Relaxed structures from a DFT study of O on As's site at the Al core of the 90° Shockley partial in AlAs (F-43m)

They can include metastable forms and reference structures, such as a clean host or a free molecule. Learned potentials proposed many of the starting structures, and made any amorphous part.

The defect in the dipole's cell (Al288As287O, charge +1), relaxed in r2SCAN:
576
Lattice="19.6482 -19.728 0.0167 22.0094 19.728 -0.0284 0 0 16.0645" pbc="T T T"
Al 22.732 -16.021 0.012
As 22.635 -13.561 0.008
As 15.679 -13.546 0.015
Al 18.008 -12.728 0.012
Al 24.927 -12.713 0.009
As 17.98 -10.264 0.013
As 24.904 -10.263 0.005
As 10.989 -10.241 0.035
Al 13.314 -9.376 0.03
Al 20.305 -9.449 0.008
As 20.345 -6.986 0.01
As 27.235 -7.017 0.005
As 13.343 -6.879 0.037
Al 22.666 -6.164 0.005
Al 29.542 -6.225 0.025
Al 8.611 -6.119 0.024
Al 15.714 -6.136 0.017
As 29.606 -3.756 0.02
As 36.278 -3.796 -0.005
As 8.525 -3.666 0.026
As 15.853 -3.68 0.007
As 22.795 -3.699 0.004
Al 3.822 -2.861 0.016
Al 18.21 -2.862 0.012
Al 25.118 -2.872 -0.005
Al 1.095 0.419 0.007
Al 20.842 0.426 0.014
Al 14.06 0.661 0.047
As 35.472 2.839 0.011
As 21.179 2.874 0.006
Al 23.515 3.712 0.001
Al 37.798 3.718 -0.013
Al 16.744 3.795 -0.002
As 30.653 6.128 0.044
As 16.774 6.226 0.006
As 23.633 6.172 0.005
Al 19.069 7.018 0.002
Al 25.964 6.992 0.01
Al 32.989 6.991 0.012
As 12.162 9.415 -0.007
As 19.076 9.465 0.009
As 26.002 9.456 0.006
Al 14.463 10.215 0.032
Al 21.376 10.291 0.001
Al 28.329 10.287 0.017
As 21.329 12.749 -0.004
As 28.302 12.752 0.001
Al 16.722 13.483 0.001
Al 23.637 13.573 -0.006
As 23.519 16.032 -0.02
Al 18.884 16.832 -0.021
As 3.434 -0.414 0.056
As 18.49 -0.41 0.054
Al 30.634 3.643 0.103
As 14.432 12.661 0.077
Al 31.921 -3.022 0.232
Al 11.601 1.111 0.213
As 32.473 -0.611 0.745
As 34.776 -0.615 1.751
As 28.846 -0.476 1.944
Al 24.359 0.427 1.938
As 10.993 2.829 1.901
As 16.976 -16.837 2.014
Al 19.291 -16.011 2.017
As 19.175 -13.554 2.017
As 26.077 -13.553 1.999
Al 14.477 -12.745 2.024
Al 21.487 -12.735 2.014
As 14.475 -10.258 2.024
As 21.455 -10.276 2.013
As 28.345 -10.296 2.005
Al 23.764 -9.454 2.014
Al 30.657 -9.534 2.013
Al 9.834 -9.368 2.047
Al 16.816 -9.44 2.023
As 30.646 -7.099 2.018
As 16.86 -6.97 2.029
As 23.794 -6.997 2.011
As 9.845 -6.862 2.041
Al 19.2 -6.159 2.019
Al 26.105 -6.197 2.01
Al 12.165 -5.949 2.028
As 5.05 -3.662 2.034
As 19.332 -3.696 2.025
As 26.2 -3.732 2.003
As 12.23 -3.385 1.971
Al 35.149 -3.048 2.02
Al 21.672 -2.865 2.008
Al 28.504 -2.939 2.019
Al 14.686 -2.8 1.974
As 22.001 -0.412 1.992
Al 4.631 0.425 2.042
Al 39.318 0.437 1.968
As 4.237 2.871 1.997
As 17.735 2.864 2.024
As 24.69 2.877 1.996
Al 34.196 3.596 2.023
Al 6.512 3.724 1.979
Al 20.052 3.698 2.02
Al 27.058 3.687 2.006
Al 13.244 3.763 1.978
As 34.149 6.096 2.008
As 13.301 6.2 2.006
As 20.171 6.158 2.015
As 27.144 6.158 2.013
Al 8.72 6.991 1.973
Al 15.606 6.977 2.019
Al 22.483 6.998 2.014
As 15.613 9.422 2.035
As 22.524 9.461 2.012
As 29.522 9.47 2.028
Al 17.909 10.249 2.019
Al 24.842 10.294 2.013
As 17.868 12.704 2.019
As 24.818 12.76 2.006
Al 20.158 13.548 2.005
Al 27.14 13.603 2.014
As 20.039 16.008 1.989
Al 22.327 16.851 1.985
As 21.988 19.306 1.981
Al 32.935 -6.312 2.126
Al 7.385 -2.789 2.078
As 14.95 -0.371 2.104
As 7.015 -0.349 2.121
Al 17.341 0.424 2.068
Al 29.489 6.978 2.055
As 31.763 2.787 2.157
As 32.891 -3.874 2.268
Al 31.076 0.415 2.478
As 38.112 -0.421 3.916
Al 27.696 0.415 3.899
Al 35.734 0.422 3.888
As 20.447 -16.849 4.021
Al 22.748 -16.022 4.022
As 15.676 -13.555 4.025
As 22.633 -13.567 4.02
Al 24.934 -12.752 4.015
Al 18.006 -12.735 4.023
As 10.992 -10.257 4.042
As 17.983 -10.272 4.024
As 24.891 -10.301 4.017
Al 20.306 -9.455 4.021
Al 27.195 -9.51 4.015
Al 13.313 -9.379 4.02
As 27.191 -7.069 4.019
As 20.348 -6.994 4.021
As 13.34 -6.877 4.008
Al 29.504 -6.348 4.026
Al 22.665 -6.167 4.017
Al 15.704 -6.103 4.03
As 29.493 -3.927 4.01
As 22.79 -3.708 4.013
As 15.792 -3.634 4.035
Al 3.802 -2.873 4.027
Al 18.177 -2.856 4.025
Al 25.108 -2.887 4.008
As 3.449 -0.422 4.007
As 25.393 -0.428 3.976
Al 1.126 0.425 3.993
Al 20.866 0.423 4.011
As 14.234 2.749 3.98
As 28.211 2.841 4.035
As 7.622 2.924 3.991
As 21.198 2.872 4.016
As 35.451 2.866 4.01
Al 16.551 3.635 4.015
Al 9.896 3.725 3.953
Al 23.532 3.712 4.006
Al 37.794 3.71 3.987
As 16.696 6.105 4.024
As 9.883 6.174 3.957
As 23.651 6.178 4.014
Al 12.167 7 4.006
Al 19.005 6.952 4.018
Al 25.982 7.013 4.017
Al 32.99 6.975 4.023
As 12.154 9.436 4.017
As 19.047 9.413 4.021
As 26.036 9.49 4.016
Al 14.466 10.2 4.049
Al 21.351 10.262 4.018
Al 28.368 10.353 4.027
As 21.316 12.725 4.012
As 28.393 12.851 4.016
Al 16.722 13.496 4.035
Al 23.623 13.559 4.009
As 23.503 16.018 3.994
Al 18.88 16.852 3.987
Al 8.722 -5.923 4.05
As 36.283 -3.774 4.05
As 8.819 -3.37 4.058
Al 11.376 -2.362 4.079
As 18.496 -0.407 4.052
Al 13.662 0.25 4.138
As 30.648 6.12 4.085
As 14.448 12.637 4.093
Al 8.2 0.515 4.153
Al 30.62 3.635 4.152
Al 31.702 -3.047 4.271
O 11.954 -0.556 4.332
As 31.183 -0.626 4.804
Al 10.607 0.378 5.247
As 28.87 -0.624 5.78
As 34.801 -0.48 5.926
Al 39.297 0.426 5.933
As 11.021 2.788 5.902
As 16.958 -16.846 6.024
Al 19.282 -16.022 6.027
As 19.167 -13.562 6.033
As 26.081 -13.553 6.024
Al 14.511 -12.709 6.033
Al 21.482 -12.745 6.03
As 21.447 -10.285 6.031
As 28.35 -10.309 6.018
As 14.49 -10.235 6.022
Al 23.756 -9.466 6.023
Al 30.653 -9.517 6.045
Al 9.831 -9.383 6.047
Al 16.828 -9.432 6.028
As 16.87 -6.968 6.022
As 23.779 -7.012 6.027
As 9.846 -6.884 6.045
Al 19.207 -6.158 6.026
Al 26.09 -6.229 6.03
Al 12.185 -6.029 6.023
As 26.16 -3.774 6.025
As 5.031 -3.684 6.026
As 19.34 -3.7 6.019
Al 28.467 -3.046 6.007
Al 21.677 -2.867 6.019
Al 35.124 -2.946 6.039
Al 7.351 -2.79 6.017
As 6.835 -0.379 6.016
As 22.004 -0.416 6.009
Al 4.532 0.425 6.021
Al 17.315 0.423 6.049
Al 24.333 0.438 5.996
As 4.238 2.879 6.011
As 17.719 2.86 6.018
As 24.674 2.886 6.019
Al 6.522 3.724 6.01
Al 13.263 3.718 5.982
Al 20.043 3.692 6.014
Al 27.028 3.708 6.019
As 13.29 6.165 6.004
As 20.166 6.153 6.023
As 27.133 6.173 6.03
As 34.195 6.172 6.029
Al 8.734 6.97 5.977
Al 15.593 6.961 6.032
Al 22.482 6.99 6.019
As 22.521 9.453 6.022
As 29.514 9.478 6.04
Al 17.908 10.233 6.029
Al 24.84 10.285 6.022
As 17.877 12.684 6.03
As 24.811 12.748 6.014
Al 20.159 13.552 6.017
Al 27.131 13.587 6.014
As 20.039 16.017 5.998
Al 22.329 16.858 5.998
As 22.002 19.317 5.964
As 30.643 -7.077 6.055
Al 32.943 -6.306 6.112
As 12.274 -3.526 6.061
Al 14.686 -2.808 6.103
Al 34.273 3.706 6.053
Al 29.475 6.996 6.068
As 15.609 9.408 6.054
As 32.908 -3.864 6.199
As 14.91 -0.359 6.159
As 31.942 2.839 6.175
Al 32.588 0.457 6.49
As 10.257 -0.424 7.633
As 25.547 -0.421 7.945
Al 27.932 0.42 7.913
Al 35.956 0.402 7.886
Al 9.911 3.688 7.932
As 20.443 -16.851 8.034
Al 22.745 -16.023 8.033
As 22.64 -13.562 8.035
As 15.677 -13.547 8.044
Al 18.007 -12.729 8.042
Al 24.934 -12.715 8.018
As 17.978 -10.265 8.041
As 24.906 -10.265 8.029
Al 27.221 -9.486 8.029
Al 13.322 -9.41 8.035
Al 20.303 -9.449 8.038
As 20.343 -6.986 8.039
As 27.235 -7.026 8.038
As 13.364 -6.931 8.011
Al 15.723 -6.153 8.039
Al 22.664 -6.163 8.035
As 36.277 -3.798 8.026
As 22.794 -3.698 8.03
Al 3.825 -2.86 8.039
Al 18.223 -2.868 8.038
Al 25.117 -2.87 8.024
Al 10.845 -2.791 7.983
As 18.546 -0.422 8
As 38.259 -0.431 7.971
Al 1.116 0.42 8.022
Al 7.965 0.402 8.018
Al 20.876 0.424 8.002
As 35.471 2.838 8.042
As 7.639 2.867 8.007
As 21.186 2.874 8.022
As 28.24 2.861 8.005
As 14.402 3.006 8.017
Al 23.519 3.714 8.024
Al 37.797 3.717 8.017
Al 16.683 3.757 8.036
As 9.877 6.143 7.968
As 16.757 6.197 8.041
As 23.634 6.172 8.032
Al 12.164 6.968 8.012
Al 19.053 7.003 8.035
Al 25.964 6.992 8.039
Al 32.988 6.984 8.039
As 12.157 9.407 8.023
As 19.07 9.454 8.04
As 26.001 9.456 8.035
Al 21.371 10.286 8.031
Al 28.328 10.286 8.049
As 21.328 12.746 8.026
As 28.302 12.751 8.032
Al 16.72 13.48 8.031
Al 23.636 13.573 8.022
As 23.52 16.033 8.008
Al 18.883 16.831 8.01
As 10.989 -10.252 8.059
Al 29.54 -6.227 8.057
Al 8.613 -6.12 8.06
As 29.604 -3.757 8.053
As 8.524 -3.666 8.053
As 15.873 -3.7 8.051
As 3.465 -0.41 8.054
Al 30.632 3.64 8.132
As 30.651 6.124 8.073
Al 14.459 10.209 8.062
As 14.431 12.656 8.108
Al 31.919 -3.023 8.265
Al 13.981 0.606 8.281
As 32.469 -0.612 8.778
Al 11.667 0.577 9.371
As 34.773 -0.615 9.783
As 12.267 -3.589 9.921
As 16.976 -16.834 10.044
Al 19.293 -16.01 10.042
As 19.175 -13.552 10.047
As 26.074 -13.528 10.017
Al 21.488 -12.734 10.041
As 21.453 -10.275 10.044
As 28.353 -10.323 10.031
Al 23.763 -9.454 10.039
Al 30.656 -9.536 10.042
As 30.645 -7.101 10.05
As 23.791 -6.996 10.042
Al 19.199 -6.161 10.049
Al 26.103 -6.196 10.039
Al 12.194 -6.068 10.002
As 26.196 -3.73 10.035
Al 21.679 -2.862 10.038
Al 14.707 -2.823 10.029
As 28.837 -0.475 9.977
As 22.017 -0.41 10.004
Al 24.368 0.427 9.962
Al 39.321 0.439 9.992
As 4.234 2.87 10.024
As 10.981 2.893 9.969
As 17.771 2.87 10.039
As 24.693 2.877 10.022
Al 20.074 3.707 10.04
Al 27.059 3.683 10.035
Al 6.494 3.76 9.982
Al 13.239 3.788 10.004
As 34.147 6.092 10.038
As 13.301 6.221 10.038
As 20.182 6.165 10.043
As 27.141 6.152 10.043
Al 8.74 6.955 9.986
Al 15.609 6.986 10.048
Al 22.491 7.002 10.042
As 22.524 9.464 10.042
Al 17.911 10.254 10.049
Al 24.841 10.293 10.043
As 17.87 12.708 10.05
As 24.812 12.757 10.036
Al 20.16 13.55 10.035
Al 27.132 13.595 10.041
As 20.04 16.01 10.019
Al 22.328 16.853 10.013
As 21.993 19.309 9.994
Al 14.476 -12.749 10.055
As 14.473 -10.265 10.051
Al 9.827 -9.396 10.074
Al 16.815 -9.449 10.054
As 16.861 -6.981 10.059
As 9.842 -6.903 10.065
As 5.032 -3.669 10.062
As 19.341 -3.697 10.054
Al 35.148 -3.048 10.051
Al 28.501 -2.938 10.051
Al 7.359 -2.802 10.089
As 7.014 -0.353 10.138
As 15.282 -0.428 10.08
Al 4.636 0.423 10.053
Al 17.552 0.411 10.059
Al 34.194 3.594 10.054
Al 29.485 6.967 10.085
As 15.615 9.429 10.066
As 29.515 9.453 10.058
Al 32.935 -6.314 10.157
As 31.76 2.785 10.188
As 32.89 -3.875 10.3
Al 31.069 0.414 10.51
As 11.821 -0.416 11.678
As 38.117 -0.418 11.945
Al 27.687 0.415 11.935
Al 35.737 0.424 11.919
As 20.44 -16.848 12.05
Al 22.74 -16.02 12.048
As 22.631 -13.566 12.049
Al 24.929 -12.742 12.039
As 24.889 -10.293 12.046
Al 27.198 -9.514 12.034
As 27.191 -7.071 12.046
As 13.34 -6.908 12.045
As 29.492 -3.926 12.042
As 22.788 -3.703 12.049
Al 25.106 -2.884 12.041
Al 11.2 -2.776 11.984
As 3.431 -0.421 12.015
As 25.381 -0.424 12.016
Al 1.114 0.425 12.013
Al 14.107 0.4 12.038
As 14.334 2.867 11.997
As 21.219 2.877 12.041
As 35.451 2.868 12.042
As 7.552 3.025 12.031
Al 9.868 3.723 12.004
Al 16.636 3.693 12.038
Al 23.544 3.713 12.036
Al 37.794 3.714 12.02
As 9.88 6.175 12.01
As 23.654 6.177 12.044
Al 12.164 7.009 12.038
Al 19.033 6.976 12.049
Al 25.982 7.005 12.049
As 26.026 9.478 12.048
Al 21.36 10.272 12.05
As 21.317 12.732 12.044
As 28.362 12.812 12.045
Al 23.623 13.56 12.04
As 23.497 16.018 12.026
Al 18.882 16.854 12.018
As 15.673 -13.548 12.063
Al 18.006 -12.734 12.056
As 10.991 -10.269 12.075
As 17.98 -10.272 12.06
Al 20.304 -9.453 12.055
Al 13.316 -9.396 12.059
As 20.343 -6.99 12.057
Al 29.504 -6.348 12.057
Al 22.662 -6.166 12.051
Al 15.702 -6.13 12.064
Al 8.684 -6.006 12.075
As 36.285 -3.771 12.081
As 15.816 -3.665 12.068
As 8.714 -3.486 12.078
Al 3.792 -2.872 12.057
Al 18.198 -2.855 12.058
As 18.607 -0.415 12.093
Al 20.937 0.423 12.052
As 28.206 2.839 12.068
As 16.729 6.149 12.052
As 30.645 6.113 12.118
Al 32.988 6.967 12.056
As 12.153 9.443 12.05
As 19.058 9.432 12.052
Al 14.467 10.205 12.08
Al 28.355 10.324 12.058
As 14.45 12.641 12.124
Al 16.724 13.499 12.066
Al 7.97 0.622 12.222
Al 30.617 3.63 12.185
Al 31.701 -3.046 12.303
As 31.181 -0.625 12.837
Al 10.289 0.542 13.274
As 28.867 -0.623 13.814
As 28.346 -10.29 14.049
Al 28.466 -3.046 14.04
As 34.804 -0.478 13.958
Al 24.332 0.438 14.05
Al 39.299 0.427 13.965
As 17.764 2.872 14.047
Al 13.306 3.742 14.018
Al 20.076 3.701 14.045
As 13.3 6.185 14.034
Al 8.718 6.995 14.006
As 24.803 12.743 14.048
Al 27.122 13.574 14.047
As 20.04 16.02 14.031
Al 22.33 16.86 14.033
As 22.003 19.32 13.996
As 16.956 -16.845 14.057
Al 19.28 -16.021 14.061
As 19.167 -13.561 14.066
As 26.062 -13.519 14.067
Al 14.509 -12.699 14.076
Al 21.482 -12.744 14.062
As 21.447 -10.285 14.063
As 14.482 -10.221 14.078
Al 23.756 -9.467 14.057
Al 30.654 -9.512 14.078
Al 9.829 -9.395 14.081
Al 16.825 -9.431 14.068
As 30.645 -7.073 14.087
As 16.865 -6.968 14.069
As 23.779 -7.012 14.06
As 9.843 -6.902 14.079
Al 32.945 -6.303 14.145
Al 19.203 -6.155 14.067
Al 26.09 -6.229 14.058
Al 12.191 -6.056 14.073
As 26.159 -3.773 14.057
As 5.01 -3.698 14.06
As 19.339 -3.695 14.064
As 12.263 -3.568 14.082
Al 21.678 -2.863 14.06
Al 35.126 -2.944 14.071
Al 7.321 -2.804 14.065
Al 14.683 -2.813 14.091
As 6.708 -0.405 14.07
As 15.081 -0.376 14.131
As 22.002 -0.412 14.085
Al 4.441 0.418 14.065
Al 17.434 0.423 14.081
As 4.205 2.878 14.05
As 11.023 2.856 14.054
As 24.671 2.886 14.059
Al 27.026 3.706 14.056
Al 34.274 3.707 14.087
Al 6.468 3.768 14.059
As 20.181 6.162 14.055
As 27.131 6.17 14.065
As 34.195 6.174 14.065
Al 15.606 6.978 14.061
Al 22.492 6.994 14.052
Al 29.473 6.99 14.102
As 15.614 9.422 14.086
As 22.523 9.456 14.056
As 29.511 9.469 14.073
Al 17.914 10.241 14.062
Al 24.84 10.281 14.055
As 17.879 12.691 14.063
Al 20.162 13.556 14.05
As 32.909 -3.861 14.231
As 31.942 2.84 14.208
Al 32.59 0.458 14.521
As 10.059 -0.518 15.532
Al 35.959 0.403 15.92
Al 10.852 -2.794 15.994
As 25.55 -0.422 15.99
As 38.263 -0.43 16.005
Al 7.853 0.422 16.039
Al 27.934 0.421 15.951
As 7.624 2.89 16.027
As 28.241 2.863 16.041
As 14.47 3.062 16.049
Al 9.866 3.801 16.025
As 9.863 6.225 16.017
Al 12.176 6.978 16.049
As 20.433 -16.852 16.073
Al 27.216 -9.474 16.062
